First-principles data

| crystal | space group | system | functional | remark | surface energy per unit area [J/m2] |
|---|---|---|---|---|---|
| Sc3RhAl3Sn2 | P-62m, No. 189 | (10-10) surface plane, d_slab = 18.0 Å | SevenNet-0 (machine-learned potential) | - | 0.98 |
| MgNiIn | Pnma | (010) surface, 10.7 Å film | rev-vdW-DF2 | doubtful: it includes the strain energy of another functional's geometry | 1.05 |
| Ca5LaN4 | C2/m | (010) surface, 5.4 Å film | HSE | doubtful: it includes the strain energy of another functional's geometry | 1.11 |
| La2Pd6B | R-3m, No. 166 | (0001) surface plane, d_slab = 5.1 Å | r2SCAN+SOC | doubtful: it includes the strain energy of another functional's geometry | 0.95 |